DFT results

Within DFT-r2SCAN, AgNO3 (R-3c) (fixed NaNO3 cell) (remark: doubtful) is found to have a direction-averaged hole mass m_h (harmonic mean) of 2.474 m0.

HfVN2F2 (Pm) was studied in DFT-r2SCAN, where its largest atomic spin magnetic moment equals 0.850 μ_B.